DFT results

| Compound | Space group | System | Method | Median lifetime of heat-carrying phonons along the direction of lowest thermal conductivity [ps] |
|---|---|---|---|---|
| alpha-NaVO3 | C2/c | at 300 K | r²SCAN | 2.2 |